Simulation summary

Q: What does PBEsol give for BaAuAgGe2 (I-4m2)?
A: The ΔEf is -0.5 eV atom⁻¹.

Q: What does r²SCAN give for Ti2Nb2CN3 (P4mm)?
A: The ΔEf is -1.4 eV atom⁻¹.

Task: estimate the PET-OMat-S (machine-learned potential) result for TiV5 (C2/m).
Answer: ΔEf 0.0 eV atom⁻¹

Q: What does HSE06 give for NbRh (Pmma) (remark: doubtful: it includes the strain energy of another functional's geometry)?
A: The ΔEf is -0.5 eV atom⁻¹.

Q: What does PET-OMat-S (machine-learned potential) give for Zr2PtSi2Ge (Pmn21)?
A: The ΔEf is -0.8 eV atom⁻¹.

Task: estimate the HSE06 result for Y3ScAg2 (P4/mmm) (remark: doubtful: it includes the strain energy of another functional's geometry).
Answer: ΔEf -0.2 eV atom⁻¹

Task: estimate the PBEsol result for barium cuprate (P3121).
Answer: ΔEf -1.6 eV atom⁻¹

Q: What does HSE06 give for Pb4Sn4Se2TeS5 (Immm)?
A: The ΔEf is -0.4 eV atom⁻¹.

Task: estimate the r²SCAN result for AlB2-type tantalum diboride.
Answer: ΔEf -0.7 eV atom⁻¹
Experiment gives TaB2 (P6/mmm) a formation enthalpy of -209.2 kJ/mol (298 K).

Q: What does HSE06 give for Hf2Zr4PtAu3Ni2Al6 (Cm)?
A: The ΔEf is -0.8 eV atom⁻¹.

Q: What does rMS-RPBEl give for Ca2MgS3 (Immm) (remark: doubtful: it includes the strain energy of another functional's geometry)?
A: The ΔEf is -1.9 eV atom⁻¹.

Task: estimate the vdW-DF2 result for Nb4GaGe (P4/mcc) (remark: doubtful: it includes the strain energy of another functional's geometry).
Answer: ΔEf -0.1 eV atom⁻¹